DFT results

compound, symmetry, case, functional, remark, highest spin magnetic moment among all atomic sites [Bohr magnetons]
Fe3NiN, Pm-3m, -, r²SCAN, doubtful: the result may have an error that comes from the set-up or the analysis, 2.625
VSeTe, -, "nanosheet, εxx = +3%, other strain components zero, x ∥ shortest lattice vector", GGA-PBEsol, -, 1.032